When the reaction Ta(N(CH3)2)2* → Ta(N(CH3)2)* + N(CH3)2* on N-terminated ε-TaN(10-11) is calculated with harmonic transition-state theory on rev-vdW-DF2 (remark: this method missed its lab check on barriers), the log10 of the forward rate constant in s⁻¹ (200 °C) is 3.6, the log10 of the forward rate constant in s⁻¹ (300 °C) is 5.2, the log10 of the forward rate constant in s⁻¹ (400 °C) is 6.3 and the log10 of the backward rate constant in s⁻¹ (300 °C, per site at unit coverages) is 5.7.
When the gas-phase ion-pair formation e⁻ + PBr2 → PBr⁺ + Br⁻ + e⁻ is calculated with CCSD(T)//ωB97X-D3(BJ) (remark: not checked against measurements), the thermochemical threshold energy at 0 K is 8.28 eV.
When one Li atom on free-standing graphene with a divacancy rebuilt as three pentagons and three heptagons is calculated with RPBE on r2SCAN+rVV10 geometries (remark: the same calculation in r2SCAN+rVV10 missed its lab check), the binding energy (at its deepest site, against the free atom, positive if bound) is 2.22 eV, the energy relative to the free atom (at the transition state for passing through) is 0.74 eV, the energy relative to an adatom on the pristine sheet (at its deepest site) is -1.19 eV and the energy relative to an adatom on the pristine sheet (at the transition state for passing through) is 1.77 eV.
We ran r2SCAN on silicon on the hafnium site complexed with fluorine on the oxygen site in ordered Hf0.5Zr0.5O2 (space group Pc, no. 7) (ferroelectric orthorhombic phase with alternating (001) planes of Hf and Zr, q = -1, at the O site neighboring 2 Hf at 2.13–2.25 Å and 2 Zr at 2.13–2.26 Å) (remark: such values missed their lab check) and found that its initial-state O 1s binding-energy shift from the perfect crystal (one atom 3.1 Å from the defect's centre, the higher in value of 2 sorts there) is -0.12 eV, its initial-state O 1s binding-energy shift from the perfect crystal (one atom 3.2 Å from the defect's centre) is -0.17 eV, its initial-state O 1s binding-energy shift from the perfect crystal (one atom 3.6 Å from the defect's centre) is -0.26 eV, its initial-state O 1s binding-energy shift from the perfect crystal (one atom 4.4 Å from the defect's centre) is -0.10 eV and its initial-state O 1s binding-energy shift from the perfect crystal (one atom 5.2 Å from the defect's centre) is -0.33 eV.
We ran ωB97M-V//ωB97X-D3(BJ) on the gas-phase dissociation AlMe(OMe)⁻ → AlMe + OCH3⁻ (remark: not checked against measurements) and found that its dissociation energy at 0 K is 2.88 eV.
When C diffusion in bulk Rh is calculated with PBEsol (remark: the same calculation in r2SCAN missed its lab check), the energy of the substitutional C above the most stable state of C there is 1.56 eV and the energy of the interstitial C above the most stable state of C there is 0.00 eV.
When Ta(NtBu)(NEtMe)3 adsorbed on hydroxylated α-Al2O3(0001), with 15.3 bridging OH per nm² (coverage 0.73 × 10¹⁴ cm⁻², molecular state) is calculated with r2SCAN+rVV10, the net Bader charge on the adsorbate is 0.03 e and the vacuum level shift on adsorption is -0.12 eV.
When a Si atom (in SiH2; bonded to 2 H, and to 2 O of the surface) of reacted SiH2I2 (split into SiH2 (on O) and 2 × I (on Mo)) on p(2×1)-O/Mo(110) (0.5 ML, threefold hollow) (adsorbed at an areal density of 0.89/nm²) is calculated with r2SCAN+rVV10 (remark: other products may be lower), the shortest bond length Si-H is 1.47 Å, the longest bond length Si-H is 1.48 Å, the bond length Si-O (to the surface) is 1.67 Å and the height above the adsorbate-free surface's top heavy atom is 1.4 Å.